PBEsol ΔSCF on r²SCAN+rVV10 geometries run on silanol-terminated SiO2 (α-cristobalite, (101) face) with 4.9 single ≡Si–OH sites per nm², Cl atom (in Cl3HHfInO2; bonded to Hf; one of 2 alike) of the adsorbed product of the step In-O-H* + HfCl4 → In-O-HfCl3* + HCl (earlier: InMe3 binds at O-H and loses Me as CH4, then H2O replaces the grafted group's Me with OH, releasing CH4 (twice)), coverage 0.61 × 10¹⁴ cm⁻² (remark: its lab check passed, but had no case like this; the product may have lower forms) finished: core-level Cl 2p3/2 binding energy (from the vacuum level of the adsorbate-free surface, calibrated to one measured line) = 204.33 eV
r²SCAN ΔSCF on r²SCAN+rVV10 geometries run on Ru(0001), with a quarter layer of O in hcp hollows (2×2), Cl atom (bonded to 3 Ru of the surface) of reacted HCl (split into Cl (on Ru) and H (on Ru)), coverage 0.99 per nm² (remark: other products may be lower) finished: core-level Cl 2p3/2 binding energy (from the Fermi level, calibrated to one measured line) = 198.50 eV
HSE06 ΔSCF on r²SCAN+rVV10 geometries run on Cl/Si(111) (1 ML, one Cl on each top Si), surface Cl atom (bonded to Si; level with the surface's top heavy atom; one of 9 alike) finished: core-level Cl 2p3/2 binding energy (from the vacuum level, calibrated to one measured line) = 204.47 eV
PBEsol ΔSCF on r²SCAN+rVV10 geometries run on OH-terminated m-HfO2(-111) (terminal OH: 2.3 nm⁻², bridging OH: 2.3 nm⁻²), Cl atom (in C3H7Cl2Si; bonded to Si; accepting an H bond from O) of reacted Si(nPr)Cl3 (split into C3H7Cl2Si (on Hf and O) and Cl (on Hf)), coverage 0.76 × 10¹⁴ cm⁻² (remark: its lab check passed, but had no case like this; other products may be lower) finished: core-level Cl 2p3/2 binding energy (from the vacuum level of the adsorbate-free surface, calibrated to one measured line) = 205.07 eV
RPBE ΔSCF on r²SCAN+rVV10 geometries run on bare, unpassivated NiSi(010) (space group No. 62, Pnma setting, b shortest), Cl atom (in Cl3Ta; bonded to Ta, and to Ni of the surface; one of 2 alike) of reacted TaCl5 (split into Cl3Ta (on Ni and Si) and 2 × Cl (on Si)), coverage 0.89 × 10¹⁴ cm⁻² (remark: its lab check passed, but had no case like this; the thin slab distorts; the surface is metastable, as it has a lower form; other products may be lower) finished: core-level Cl 2p3/2 binding energy (from the Fermi level, calibrated to one measured line) = 199.26 eV
PBEsol ΔSCF on r²SCAN+rVV10 geometries run on bare Co(0001) slab, Cl atom (in Cl2Si; bonded to Si) of reacted Si2Cl6 (split into Cl3Si2 (on Co) and 3 × Cl (on Co)), coverage 1.19 × 10¹⁴ cm⁻² (remark: its lab check passed, but had no case like this; other products may be lower) finished: core-level Cl 2p3/2 binding energy (from the Fermi level, calibrated to one measured line) = 198.97 eV
PBEsol ΔSCF on r²SCAN+rVV10 geometries run on amorphous Al2O3 with 7.2 OH per nm², Cl atom (bonded to Si; Cl-Si 2.06 Å; one of 2 alike) of intact adsorbed SiCl4, coverage 0.90 per nm² (remark: its lab check passed, but had no case like this; one small patch, and a learned potential made the glass; the surface is metastable, as it has a lower form; a bond of the surface opens) finished: core-level Cl 2p3/2 binding energy (from the vacuum level of the adsorbate-free surface, calibrated to one measured line) = 204.55 eV
r²SCAN ΔSCF on r²SCAN+rVV10 geometries run on bare Mo(110) slab, Cl atom (bonded to 3 Mo of the surface; one of 3 alike) of reacted Si(nPr)Cl3 (split into C3H7Si (on Mo) and 3 × Cl (on Mo)), coverage 0.89 × 10¹⁴ cm⁻² (remark: its lab check passed, but had no case like this; other products may be lower) finished: core-level Cl 2p3/2 binding energy (from the Fermi level, calibrated to one measured line) = 199.26 eV